Computed values

Pd2PtHg5Te (P-4m2); r2SCAN+rVV10; crystal density 12.84 g/cm³; energy above the convex hull of competing phases 74 meV atom⁻¹; cohesive energy per atom 2.52 eV/atom; electronic DOS g(EF) 0.28 per eV per atom
Cd₃TeO₆ (R3̄); r2SCAN+rVV10; volume per atom 13.0 Å^3/atom
intermetallic Co₄RhGa₈ (P4/mmm), double counting: fixed, kelvin: 600; r2SCAN+DMFT at 600 K with a fixed double counting; spectral weight on magnetic ions normalised to the total at the poorer edge of the DMFT energy gap, assigned 0 if there is no gap or a broad band sets it 0.00 %
ZnAu2SiS4 (I-4); r²SCAN; net magnetic moment μ 0.00 Bohr magnetons per atom
thorium iron carbide ThFeC (P4₂/mmc); GGA-PBEsol; crystal density 10.14 g/cm³; energy above the convex hull of competing phases 35 meV atom⁻¹; electronic DOS g(EF) 0.47 per eV per atom
TaAl₃Sr₃Si₂O₁₄ (P321); r²SCAN; crystal density 4.55 g/cm³; energy above the convex hull of competing phases -12 meV atom⁻¹; cohesive energy per atom 6.49 eV/atom
manganese aluminum germanide Mn₂AlGe (I4/mmm); r²SCAN; shear modulus G 70 GPa; Young's modulus (Y) 173 GPa
(112)-oriented Co₅SiB₂ surface (I4/mcm); r²SCAN; WF 4.42 eV